First-principles data

formula, symmetry, theory, formation enthalpy [eV per atom]
Pb2SnSe3, Cmcm, GGA-PBEsol, -0.50
SnGeTe2, P4/mmm, r²SCAN, -0.10